First-principles data

Within GGA-PBEsol, a substitutional zirconium impurity at the tantalum site in Zn3Ta2O8 in C2/c (1 in 4) (remark: doubtful: the moment doesn't fit the electron count, so bands are partly filled on this k-mesh) is found to have a net spin moment of the cell of 0.894 μB and a largest spin moment on one atom of 0.116 μB.
A substitutional lithium impurity at the aluminum site in wurtzite aluminum nitride in P6_3mc (1 in 36) was studied in vdW-DF-cx, where its net spin moment of the cell equals 2 μB and its largest spin moment on one atom equals 0.462 μB.
A neutral Li interstitial in RbScCr2O8 in C2/m (36-atom cell) was studied in r²SCAN, where its net spin moment of the cell equals 1 μB and its largest spin moment on one atom equals 0.765 μB.
Within r2SCAN+D3(BJ), the neutral fluorine self-interstitial in Cs2Cu3HfF12 in R-3m (36-atom cell) (remark: not the ground state) is found to have a net spin moment of the cell of 7 μB and a largest spin moment on one atom of 0.998 μB.
A substitutional rhenium impurity at the bismuth site in trirutile MgBi2O6 (1 in 8) was studied in M06-SX (remark: doubtful), where its net spin moment of the cell equals 0.250 μB and its largest spin moment on one atom equals 0.096 μB.
Rh substituting for Si in Si2N2O in Cmc21 (1 in 12) was studied in r²SCAN, where its net spin moment of the cell equals 1 μB and its largest spin moment on one atom equals 0.544 μB.
Within TASK, Fe substituting for In in β-InSe in P63/mmc (1 in 16) is found to have a net spin moment of the cell of 5 μB and a largest spin moment on one atom of 3.842 μB.
A substitutional boron impurity at the germanium site in zirconium germanate in I4_1/a (1 in 8) was studied in r²SCAN, where its net spin moment of the cell equals 1 μB and its largest spin moment on one atom equals 0.180 μB.
As substituting for Mo in ZrMo2O8 in P-3m1 (16.7% As) was studied in DFT-LDA, where its net spin moment of the cell equals 1 μB and its largest spin moment on one atom equals 0.560 μB.
A neutral F vacancy (site 2 of 8) in CaZn3F8 in Cm (36-atom cell) was studied in GGA-PBEsol, where its net spin moment of the cell equals 0.945 μB and its largest spin moment on one atom equals 0.085 μB.
A substitutional gallium impurity at the magnesium site in magnesium telluride in F-43m (1 in 16) was studied in r²SCAN, where its net spin moment of the cell equals 1 μB and its largest spin moment on one atom equals 0.248 μB.
Within DFT-LDA, a substitutional vanadium impurity at the silicon site in beta-silicon carbide (3.7% V) (remark: doubtful: the moment doesn't fit the electron count, so bands are partly filled on this k-mesh) is found to have a net spin moment of the cell of 0.564 μB and a largest spin moment on one atom of 0.563 μB.
Within r²SCAN, a substitutional calcium impurity at the vanadium site in zinc orthovanadate in Cmce (1 in 4) (remark: doubtful) is found to have a net spin moment of the cell of 3 μB and a largest spin moment on one atom of 0.762 μB.
A substitutional cobalt impurity at the rhodium site in CeRh2Si2 in I4/mmm (1 in 10) was studied in GGA-PBEsol, where its net spin moment of the cell equals 1.813 μB, its largest spin moment on one atom equals 0.329 μB, its density of states within about 0.4 eV of the Fermi level equals 1.694 states/eV per atom and its spin polarisation near the Fermi level equals 23.76 %.
Within TASK, a substitutional niobium impurity at the bismuth site (site 2 of 2) in GeBi4Te7 in P-3m1 (1 in 12) is found to have a net spin moment of the cell of 2 μB and a largest spin moment on one atom of 1.696 μB.
A substitutional selenium impurity at the iodine site in Rb2N3I in P4/mbm (1 in 8) was studied in GGA-PBEsol, where its net spin moment of the cell equals 1 μB and its largest spin moment on one atom equals 0.779 μB.
Within r2SCAN+D3(BJ)-ATM, a neutral F vacancy in LuF3 in Pm-3m (32-atom cell) is found to have a net spin moment of the cell of 1 μB.
Within r2SCAN+D3(BJ)-ATM, neutral antisite aluminum on the phosphorus sublattice (site 1 of 4) in CdAl4P4Se in R3m (40-atom cell) (remark: doubtful) is found to have a net spin moment of the cell of 0.222 μB and a largest spin moment on one atom of 0.042 μB.
A neutral titanium vacancy (site 1 of 2) in sodium lanthanum titanate in R3 (40-atom cell) was studied in GGA-PBEsol, where its net spin moment of the cell equals 4 μB and its largest spin moment on one atom equals 0.391 μB.
A neutral cadmium vacancy in CdGa2SiO6 in P-3m1 (40-atom cell) was studied in GGA-PBEsol, where its net spin moment of the cell equals 2 μB and its largest spin moment on one atom equals 0.238 μB.
Within r²SCAN, a substitutional iridium impurity at the silicon site in hafnium silicate in I4_1/amd (1 in 8) is found to have a net spin moment of the cell of 1 μB and a largest spin moment on one atom of 0.461 μB.
Within r2SCAN+D3(BJ)-ATM, a substitutional tantalum impurity at the hafnium site in vacancy-ordered double perovskite rubidium hafnium chloride (1 in 4) is found to have a net spin moment of the cell of 1 μB and a largest spin moment on one atom of 0.640 μB.
A substitutional chromium impurity at the tin site (site 1 of 2) in tin disulfide in R-3m (1 in 12) was studied in r2SCAN+rVV10, where its net spin moment of the cell equals 2 μB and its largest spin moment on one atom equals 2.856 μB.
Within r²SCAN, a neutral molybdenum vacancy in MoFeIr6 in P4/mmm (32-atom cell) (remark: not the ground state; doubtful) is found to have a net spin moment of the cell of 14.68 μB.
The neutral aluminum self-interstitial in Ga6Al2NP7 in Cm (48-atom cell) was studied in DFT-LDA (remark: doubtful), where its net spin moment of the cell equals 0.000 μB and its largest spin moment on one atom equals 0.000 μB.
A substitutional aluminum impurity at the tin site (site 1 of 2) in ordered Na0.5Li0.5SnBr3 in R3 (1 in 6) was studied in PBEsol+D3, where its net spin moment of the cell equals 1 μB and its largest spin moment on one atom equals 0.606 μB.
Within GGA-PBEsol, a neutral Cd vacancy (site 1 of 6) in Cd6STe5 in P3m1 (36-atom cell) (remark: doubtful: the moment doesn't fit the electron count, so bands are partly filled on this k-mesh) is found to have a net spin moment of the cell of 0.579 μB and a largest spin moment on one atom of 0.062 μB.
A substitutional ruthenium impurity at the calcium site in calcium tungstate in I4_1/a (25% Ru) was studied in mBJ, where its net spin moment of the cell equals 4 μB and its largest spin moment on one atom equals 3.372 μB.
Within GGA-PBEsol, a substitutional zirconium impurity at the yttrium site in YCuSe2 in P2_1/c (1 in 8) (remark: doubtful) is found to have a net spin moment of the cell of 0.467 μB and a largest spin moment on one atom of 0.205 μB.
Within r2SCAN+D3(BJ)-ATM, Pt substituting for Mg (site 2 of 2) in Mg2SiO4 in P-3m1 (1 in 12) is found to have a net spin moment of the cell of 2 μB and a largest spin moment on one atom of 1.297 μB.
A neutral cadmium vacancy (site 2 of 3) in cadmium sulfide in R3m (24-atom cell) was studied in GGA-PBEsol (remark: doubtful: the moment doesn't fit the electron count, so bands are partly filled on this k-mesh), where its net spin moment of the cell equals 0.684 μB and its largest spin moment on one atom equals 0.112 μB.
A substitutional lutetium impurity at the barium site in tetragonal barium tungstate (1 in 4) was studied in GGA-PBEsol (remark: doubtful), where its net spin moment of the cell equals 0.999 μB.